{"formula": "C4H12N2O13Si6", "sg": "#15", "xc": "HSE06", "calculated minimum direct band gap [eV]": 6.87, "calculated band gap with SOC [eV]": 6.81}
{"formula": "rubidium cobalt oxide Rb2Co2O3", "sg": "#62", "xc": "HSE06", "calculated minimum direct band gap [eV]": 2.79}
{"formula": "AlAsBa2Se5", "sg": "#62", "xc": "HSE06", "calculated minimum direct band gap [eV]": 2.98, "calculated band gap with SOC [eV]": 2.83}
{"formula": "nickel iron fluoride NiFeF4", "sg": "#30", "xc": "HSE06", "calculated minimum direct band gap [eV]": 3.72}
{"formula": "In7GeIrO8", "sg": "F-43m", "xc": "GW (G0W0 from r²SCAN)", "calculated minimum direct band gap [eV]": 1.57, "quasi-particle pole strength at the valence band top": 0.77, "quasiparticle renormalization factor Z at the CBM": 0.81, "calculated band gap with SOC [eV]": 1.47, "calculated direct gap E_g,dir with spin-orbit coupling included [eV]": 1.47}
{"formula": "vanadium technetium oxide VTc2O9", "sg": "#36", "xc": "HSE06", "calculated minimum direct band gap [eV]": 2.16}
{"formula": "(NO2)SbF6", "sg": "Cmmm", "xc": "HSE06", "calculated minimum direct band gap [eV]": 6.16, "calculated band gap with SOC [eV]": 6.08, "calculated direct gap E_g,dir with spin-orbit coupling included [eV]": 6.16}
{"formula": "lithium yttrium chloride Li2YCl5", "sg": "#63", "xc": "r²SCAN+rVV10", "calculated minimum direct band gap [eV]": 4.93}
{"formula": "cesium gold fluoride Cs2AuF4", "sg": "#123", "xc": "HSE06", "calculated minimum direct band gap [eV]": 2.94, "calculated band gap with SOC [eV]": 2.83}
{"formula": "Rb2KIrO6", "sg": "Fm-3m", "xc": "HSE06", "calculated minimum direct band gap [eV]": 1.47, "calculated band gap with SOC [eV]": 1.39, "calculated direct gap E_g,dir with spin-orbit coupling included [eV]": 1.41}
{"formula": "rubidium cerium copper sulfide RbCe2CuS4", "sg": "#63", "xc": "HSE06", "calculated minimum direct band gap [eV]": 2.02}
{"formula": "thallium calcium mercury fluoride Tl2CaHgF6", "sg": "#2", "xc": "HSE06", "calculated minimum direct band gap [eV]": 4.35, "calculated band gap with SOC [eV]": 4.27, "calculated direct gap E_g,dir with spin-orbit coupling included [eV]": 4.27}
{"formula": "CrO5S", "sg": "#62", "xc": "HSE06", "calculated minimum direct band gap [eV]": 1.61}
{"formula": "KCaLaCl6", "sg": "P-31c", "xc": "HSE06", "calculated minimum direct band gap [eV]": 6.66, "calculated band gap with SOC [eV]": 6.50}
{"formula": "potassium magnesium thorium telluride K2MgThTe4", "sg": "#10", "xc": "HSE06", "calculated minimum direct band gap [eV]": 1.81, "calculated band gap with SOC [eV]": 1.60, "calculated direct gap E_g,dir with spin-orbit coupling included [eV]": 1.60}
{"formula": "strontium rhenium oxide Sr3ReO6", "sg": "#14", "xc": "HSE06", "calculated minimum direct band gap [eV]": 1.13}
{"formula": "Ag5GeO4", "sg": "#14", "xc": "r²SCAN", "calculated minimum direct band gap [eV]": 1.06}
{"formula": "barium copper fluoride BaCuF4", "sg": "#140", "xc": "r²SCAN", "calculated minimum direct band gap [eV]": 2.61}
{"formula": "rubidium iron sulfide Rb3Fe2S4", "sg": "#62", "xc": "HSE06", "calculated minimum direct band gap [eV]": 2.47}
{"formula": "sodium silver copper fluoride Na2AgCuF8", "sg": "#2", "xc": "HSE06", "calculated minimum direct band gap [eV]": 3.61, "calculated band gap with SOC [eV]": 3.49}
{"formula": "potassium zinc actinium fluoride KZn2AcF8", "sg": "#82", "xc": "HSE06", "calculated minimum direct band gap [eV]": 7.59, "calculated band gap with SOC [eV]": 7.52, "calculated direct gap E_g,dir with spin-orbit coupling included [eV]": 7.52}
{"formula": "thortveitite-type indium disilicate", "xc": "HSE06", "calculated minimum direct band gap [eV]": 4.79, "calculated band gap with SOC [eV]": 4.72}
{"formula": "Cl6OSTi", "sg": "#2", "xc": "r²SCAN+U+rVV10", "calculated minimum direct band gap [eV]": 2.80}
{"formula": "C12H9Cl2N3O4", "sg": "P-1", "xc": "HSE06", "calculated minimum direct band gap [eV]": 4.00, "calculated band gap with SOC [eV]": 4.00}
{"formula": "lithium holmium selenide LiHoSe2", "sg": "#166", "xc": "HSE06", "remark": "4f levels left out", "calculated minimum direct band gap [eV]": 3.67}
{"formula": "Cu4P3Se4", "sg": "#2", "xc": "r²SCAN", "calculated minimum direct band gap [eV]": 1.26}
{"formula": "Li3SmBi2S6", "sg": "C2/m", "xc": "HSE06", "remark": "4f levels left out", "calculated minimum direct band gap [eV]": 2.91}
{"formula": "Cs2LiCuF6", "sg": "P-3m1", "xc": "HSE06", "calculated minimum direct band gap [eV]": 4.44}
{"formula": "Be4ClH7", "sg": "#31", "xc": "HSE06", "calculated minimum direct band gap [eV]": 7.21, "calculated band gap with SOC [eV]": 7.13}
{"formula": "Ba2CuTaS6", "sg": "P-3m1", "xc": "HSE06", "calculated minimum direct band gap [eV]": 0.49}
{"formula": "lithium thallium rhenium chloride LiTlReCl6", "sg": "#163", "xc": "HSE06", "calculated minimum direct band gap [eV]": 2.82}
{"formula": "calcium yttrium copper sulfide CaYCuS3", "sg": "#11", "xc": "HSE06", "calculated minimum direct band gap [eV]": 1.57, "calculated band gap with SOC [eV]": 1.56}